| Crystal | Space group | Case | Functional | Remark | Result |
|---|---|---|---|---|---|
| intermetallic Sr2IrZn | R3m | neutral Ir monovacancy (V_{Ir}), 28-atom cell, from the pure elements | HSE06 hybrid DFT | doubtful: it includes the strain energy of another functional's geometry | formation energy 0.70 eV |
| KTl | P63/mmc | Pb substituting for Tl (site 1 of 2), 1 in 16 | r2SCAN meta-GGA | - | lattice constant a 5.402 Å; mean distance from the doped site to its 3 nearest neighbours 3.181 Å |